First-principles data

[PBEsol] Zn₅Se₂Te₃ (space group R3m, No. 160): calculated band gap = 0.55 eV
[optB88-vdW] V₁₀InGa (space group C2/m, No. 12): average volume per atom = 14.2 Å³/atom
[PBEsol] TaZrC₂ (space group R3m, No. 160): product of resistivity and electron mean free path in the ab plane = 10.17 10⁻¹⁶ Ω m², ρλ along the c-axis = 21.14 10⁻¹⁶ Ω m²
[HSE06] Al3NPSb (space group P3m1): calculated band gap = 0.00 eV
[MACE-MPA-0+D3(BJ) (machine-learned potential)] Ag₂GaBO₄ (space group I-4, No. 82): G_VRH = 29.31 GPa, VRH Young's modulus = 81.89 GPa, stiffness matrix element C11 = 190.5 GPa, stiffness matrix element C12 = 120.5 GPa, stiffness matrix element C13 = 115.0 GPa, stiffness matrix element C33 = 138.3 GPa
[r²SCAN] CuCo₅ (space group P-62m, No. 189): density of states N(E) averaged over approximately E_F ± 0.2 eV = 0.650 states/eV per atom, spin polarization around the Fermi energy = -60.53 %, maximum local spin moment = 1.851 μB
[SOGGA] CaPbScIn (space group F-43m, No. 216): density of states N(E) averaged over approximately E_F ± 0.2 eV = 0.728 states/eV per atom, mean magnitude of the group velocity on the Fermi surface = 4.868 10⁵ m/s
[mBEEF] KCa₂Cd₂As₃ (space group R-3m, No. 166): formation energy from the elements = -0.81 eV/atom
[MS2] Pb₂Cl₅F (space group I4mm, No. 107) (remark: doubtful: it includes the strain energy of another functional's geometry): ΔE_mix vs. Fm-3m PbF₃ and Fm-3m PbCl₃ = -9.435 meV/atom
[HSE06+BSE] zircon-type lutetium arsenate (remark: doubtful): electron–hole binding energy of the lowest direct excitonic state = 0.705 eV, index of refraction at 589 nm (excitons included) = 1.933
[r²SCAN] Pt₂InF₈ (space group C2/m, No. 12): density of states N(E) averaged over approximately E_F ± 0.4 eV = 0.222 states/eV per atom
[r²SCAN] Ge₄SSe₂Te (space group Cmmm, No. 65): B_0 = 61 GPa
[PET-OMat-S (machine-learned potential)] AgCuSb (space group F-43m): formation energy from the elements = 0.03 eV/atom
[PBEsol] NbV₂Mo₃ (space group C2/m, No. 12): Debye temperature derived from elastic moduli = 404.5 K
[PET-OMat-S (machine-learned potential)] Tl₂Au₂Se₃S (space group Amm2, No. 38): formation energy from the elements = -0.23 eV/atom
[PET-OMat-S (machine-learned potential)] PtFe₂Pd (space group P4/mmm, No. 123) (remark: doubtful: the cell and its end members may not have kept one structure): ΔE_mix vs. Pm-3m PtPd₃ and Pm-3m PtFe₃ = -89.69 meV/atom